Calculated properties

With HSE06//r²SCAN+rVV10, we obtain for the removal of one surface atom as H2O(g) on initially clean, siloxane-capped alpha-quartz SiO2(0001) after adsorption of 4.9 × 10¹⁴ HF molecules/cm² (1.44 nm² slab cell) (remark: not checked against measurements; a rebuilt layer, which a real surface needn't reach; an upper bound) an E_removal (easiest site found, any ligands from the surface) of 1.25 eV. With rev-vdW-DF2, we obtain for the elementary step MoF6* → MoF5* + F* on tetragonal MoSi2(112) (Si termination) with CH3 pre-adsorbed at 6.5 per nm² (slab cell with a surface area of 1.24 nm²) (remark: the layer has a lower arrangement that the search missed; the saddle has no imaginary mode on a rigid slab; the surface itself rearranges; the layer rearranges into a higher form than its reference, and a lower one may exist; may include a further rebuilding of the surface; the saddle is mainly another motion than the bond's breaking) a length of the breaking Mo-F bond in the transition state of 3.20 angstrom, a net charge on the adsorbate at the saddle point (Bader partitioning) of -1.73 e and an E_ZPE(TS) − E_ZPE(IS) of 0.00 eV. With TASK, we obtain for interstitial C near the interface of nitrided SiO2 on the polar faces of 4H-SiC (2.2 Å into the amorphous SiO2 from interface 2, the C face, (000-1), of 4H-SiC against nitrided SiO2, bonded to 1 O + 1 Si at charge +2, bonded to 1 O + 2 Si at charge -2) (remark: one site in one model; a metastable level in HSE06; includes a wider rearrangement of the stack; its rebonding leaves an atom further out short of a bond; the defect moves or rebonds away from this site; not converged with the cell's size; the same calculation in HSE06 missed its lab check) an E_t − E_v (0/-1), 4H-SiC of 2.96 eV and an E_t − E_v (-1/-2), 4H-SiC of 2.86 eV. With DD-r²SCAN, we obtain for a nitrogen–aluminum divacancy (V_N–V_Al) in wurtzite aluminum nitride (#186) (net magnetization 1 μB (q = +1), 0 μB (q = 0), metastable geometry for q = 0) a ΔQ (+1/0) of 1.23 amu^½ Å and a largest shift in atomic position between the relaxed +1 and 0 charge states of 0.12 angstrom. With r²SCAN on r²SCAN+rVV10 geometries, we obtain for intact adsorbed BF3 on β-Si3N4(0001) with 6.0 OH and 6.0 NH per nm² (coverage 0.67 per nm²) (remark: the surface is metastable, as it has a lower form; a bond of the surface opens) an adsorbate-induced VL shift vs. the surface before adsorption of 0.33 eV. Calculations on a zinc-on-aluminum substitution (Zn_Al) in ordered In0.25Al0.75As (#215) (atomically ordered alloy, each species in equilibrium with its pure elemental phase) with r²SCAN with HSE06 band edges (remark: not checked against measurements) yield a formation energy (E_F = E_g/2) of 0.69 eV and an energetically most favorable charge state, Fermi level halfway between VBM and CBM of -1 e. With r²SCAN+rVV10, we obtain for F2 on GaN(0001) where each top Ga atom carries either OH (three in four) or H2O (one in four) (coverage 0.95 × 10¹⁴ cm⁻², molecular state) (remark: the slab has an unscreened polarization field; the surface is metastable, as it has a lower form; at best metastable, as a reacted form is lower in r2SCAN+rVV10) a q_ads (Bader, net) of -0.33 e and a vacuum-level change caused by the adsorbate of 0.58 eV. Calculations on cobalt at an interstitial site (Co_i) in cubic boron arsenide (#216) (at the energy minimum of the migration path) with DFT (r2SCAN) (remark: not checked against measurements) yield a P_min (q = 0), lowest principal value of the elastic dipole tensor P_ij (P > 0 for expansion) of 6.2 eV, a middle principal value of the elastic dipole tensor P_ij at q = 0 (positive = expands the crystal) of 7.4 eV and a highest principal component of the elastic dipole tensor, P_max (charge state 0, positive for expansion of the host) of 7.4 eV. With BEEF-vdW on rescaled rev-vdW-DF2 geometries, we obtain for one Zn-for-Sc substitution 2.6 Å deep in ScSi(010) with Sc termination (c shortest, b longest axis (c < a < b)) (remark: the same calculation in rev-vdW-DF2 missed its lab check on pure metals) a ΔE_sub (Zn from Zn(s), Sc to Sc(s)) of 2.62 eV and a segregation energy relative to the equivalent site 4.8 Å below the surface (negative if this site is favored) of 0.01 eV. With hybrid DFT (HSE06), we obtain for a substitutional bismuth atom adjacent to a substitutional gold atom (Bi_Si–Au_Si) in c-silicon (charge -1, spin 1/2, about C1 symmetry, nucleus: Si with 4 Si at 2.36 to 2.37 Å, 5.93 Å from the atom with the most spin) (remark: the isotropic part lacks core polarization) a Si-29 contact hyperfine constant of -18.7 MHz and a ²⁹Si anisotropic hyperfine parameter b (with A∥ = a + 2b) of -3.71 MHz. Calculations on dissociation of adsorbed RuO4 into RuO3* and O* on the Ru/Si-terminated (110) surface of CsCl-type RuSi at an O precoverage of 12.3 nm⁻² (slab cell with a surface area of 0.97 nm²) with harmonic transition-state theory on rev-vdW-DF2 (remark: this method missed its lab check on clean surfaces' barriers; the surface itself rearranges; the layer rearranges into a higher form than its reference, and a lower one may exist; an adsorbed state may be short-lived; the layer has a lower arrangement that the search missed; the barrier may be too high, as the path starts above the reactants' lowest state; the search may have missed a lower arrangement of the layer; may include a further rebuilding of the surface; an earlier saddle may be higher; may be too fast, as any rise to the separated fragments isn't counted) yield a log10 of the rate constant of the forward reaction in s⁻¹ at 200 °C of 4.8, a log10 of the rate constant of the forward reaction in s⁻¹ at 300 °C of 6.2 and a log10 of the rate constant of the forward reaction in s⁻¹ at 400 °C of 7.2. With ωB97M-V/SMD//B3LYP-D4 with no outer waters, we obtain for the aqueous conversion of [Ge(C7H4O3)(OH)4]²⁻ (octahedral, singlet, ligand bound by 1 carboxyl O and 1 phenolic O) to [Ge(C7H4O3)(OH)4]²⁻ (trigonal bipyramidal, singlet, ligand bound by 1 phenolic O) (ligand, in any protonation state: salicylate) (remark: not checked against measurements) a ΔG° at 25 °C of 13.0 kJ mol⁻¹. Calculations on a single Cr adatom on Rh(110) with DFT (PBEsol) yield a distance to the closest Rh atom at the energetically most favorable site of 2.41 angstrom, an adsorption height at the most stable site, measured from the clean surface's topmost atom of 1.16 angstrom, a Bader charge at the most stable site of 0.70 e and an absolute Hirshfeld spin moment of the adatom at its most stable site of 3.05 μB. Calculations on a silver-on-phosphorus substitution (Ag_P) in molybdenum phosphide (#187) (rich limits from the elemental reference phases or the onset of spontaneous vacancy formation, neglecting secondary compound phases) with optB86b-vdW on r²SCAN geometries (remark: not checked against measurements) yield a solution energy of Ag under Mo-rich conditions, relative to bulk Ag of 2.52 eV and a solution energy of Ag under P-rich conditions, relative to bulk Ag of 3.90 eV. Calculations on a molybdenum-on-tungsten substitution adjacent to a carbon-on-sulfur substitution (Mo_W–C_S) in 2H-tungsten disulfide (#194) (2H stacking, cell parameters taken from experiment, defect charge 0) with DFT (r2SCAN) yield a ⟨q_Bader⟩ over 2 S atoms at 3.9 Å from the defect centre of -0.70 e, a ⟨q_Bader⟩ over 2 W atoms at 4.0 Å from the defect centre of 1.39 e and a ⟨q_Bader⟩ over 2 S atoms at 4.1 Å from the defect centre of -0.69 e. Calculations on the reaction S (adatom) + Si (top layer) → S (top layer) + Si (adatom) (an adatom's exchange into the top layer) on bare Si(001)-(2×1) surface, biaxial strain −1.5% (in-plane supercell area 2.29 nm²) with rev-vdW-DF2//r²SCAN+rVV10 (remark: not checked against measurements; a bare dimer is flat rather than buckled in some state) yield a forward barrier, highest climb from a minimum to a saddle point of 1.66 eV and a reverse reaction barrier, largest minimum-to-saddle-point rise of 0.99 eV.